Simulation summary

| formula | space group | case | theory | result |
|---|---|---|---|---|
| zinc-blende BeSe | F-43m | face: (1 1 0) | r²SCAN+rVV10 | minimum surface energy among terminations of the (110) plane 0.72 J/m2 |
| Os2Re2YZr | #36 | face: (1 1 0) | DFT-r2SCAN | minimum surface energy among terminations of the (110) plane 1.96 J/m2; work function of the most stable (110) termination 3.07 eV |
| B3Ca4LiN6 | #229 | face: (1 1 0) | r²SCAN+rVV10 | minimum surface energy among terminations of the (110) plane 1.20 J/m2 |
| Cl2Hg3Te2 | #199 | face: (1 1 0) | r²SCAN+rVV10 | minimum surface energy among terminations of the (110) plane 0.34 J/m2 |